DFT results

Compound; System; Functional; Remark; min. lattice const. [Å]; Second-largest lattice parameter [Å]; Largest of the lattice constants a, b and c [Å]; Volume per f.u. [Å^3]; max. displacement from ideal site [Å]
anatase TiO2 with 1 La for Ti and 1 V for Ti in 16 formula units; lowest arrangement found, stress-free, space group P1; r2SCAN+rVV10; not checked against measurements; 3.782; 3.785; 9.872; 35.32; 0.89
TiO2 (anatase, 16 f.u.) with Ti partially replaced by 3 P and 1 Li; lowest-energy configuration found, zero stress, space group P1; r2SCAN+rVV10; not checked against measurements; 3.747; 3.800; 9.908; 35.22; 1.04